Q: What does DFT-r2SCAN give for Co2Nb2GeSi (#26) (at 16 GPa)?
A: The longest distance from Nb to its first shell of neighbours is 2.876 Å and the change in volume is -5.997 %.

Task: estimate the DFT-PBEsol result for Zn2Ca3BaN2As2 (#6).
Answer: mean electron mass 0.91 electron masses